First-principles data

[r²SCAN] ZnCoHf in Cmcm: real permittivity ε′ at 633 nm = 4.0, ε″(633 nm) = 24
[r²SCAN] LaMg7Cu5 in Imm2: Cu–Cu nearest-neighbor distance = 2.61 angstrom, Mg–Cu nearest-neighbor distance = 2.66 angstrom, Mg–Mg nearest-neighbor distance = 2.85 angstrom, La–Mg nearest-neighbor distance = 3.13 angstrom
[HSE] ZnAu2Ni in P4/mmm: calculated bandgap energy = 0.00 eV
[r²SCAN] BiGa4In in P6/mmm: mean atoms-in-molecules (AIM) charge on In = 0.32 e, mean atoms-in-molecules (AIM) charge on Ga = -0.11 e, mean atoms-in-molecules (AIM) charge on Bi = 0.10 e
[r²SCAN] RuZr5 in C2/m: elastic stiffness C46 = -13.4 GPa
[r2SCAN+rVV10] PdSbSe4 in C2/m: total DOS at the Fermi energy calculated with SOC = 0.64 per eV per atom
[r²SCAN] In4CuPdSc2 in Amm2: Sc 3d PDOS at EF (states/eV/Sc atom) = 0.81, Pd 4d PDOS at EF (states/eV/Pd atom) = 0.11, Cu 3d PDOS at EF (states/eV/Cu atom) = 0.083, In 5s PDOS at EF (states/eV/In atom) = 0.025, In 5p PDOS at EF (states/eV/In atom) = 0.20
[r²SCAN] PuSi in Pnma: λ at the reflectance dip = 560 nm, reflectivity at the bottom of the spectral dip = 42 %
[r²SCAN] AlZn in R-3m: interband ε2 at 3 eV = 8.1, interband ε2 at 5 eV = 1.5
[r2SCAN shifted to the HSE06 gap] NpCsO4 in P4/mmm: zero-frequency electronic refractive index = 2.12, clamped-ion dielectric permittivity ε(∞) = 4.50, refractive index at 589 nm = 2.27, birefringence in the long-wavelength limit = 0.176, refractive-index anisotropy at 589 nm = 0.316, direct-transition absorption onset at α = 1 × 10⁴ cm⁻¹ = 3.13 eV
[r²SCAN] BiB2O4F in P3_2: ΔHf = -2.37 eV per atom
[r2SCAN+rVV10 shifted to the HSE06 gap] AlInCs2Cl6 in Fm-3m: zero-frequency electronic refractive index = 1.84, clamped-ion dielectric permittivity ε(∞) = 3.39, refractive index at 589 nm = 1.90, Abbe number (νd) = 19, direct-transition absorption onset at α = 1 × 10⁴ cm⁻¹ = 3.98 eV, calculated absorption onset relative to the band gap = 0.47 eV
[r2SCAN shifted to the HSE06 gap] YHo3Li4S8 in R-3m (remark: 4f levels left out): direct-transition absorption onset at α = 1 × 10⁴ cm⁻¹ = 3.89 eV, calculated absorption onset relative to the band gap = 1.01 eV, direct-transition absorption onset at α = 10 × 10⁴ cm⁻¹ = 3.95 eV, 589 nm absorption coefficient due to k-conserving transitions = 0.00 per μm, ideal solar cell efficiency for a 0.5 μm thick absorber with direct absorption only = 0.1 %
[r²SCAN] CuPtY in Cmcm: volume-normalized absorption cross section of a small nanosphere in water (400–700 nm) = 19 μm²/μm³, volume-normalized absorption cross section of a small nanosphere in water (700–1350 nm) = 6.1 μm²/μm³
[r²SCAN] CuPtLa in P-6m2: K0 = 97 GPa
[r²SCAN] Ni2V4N in Fd-3m: V–N nearest-neighbor distance = 2.00 angstrom, V–Ni nearest-neighbor distance = 2.32 angstrom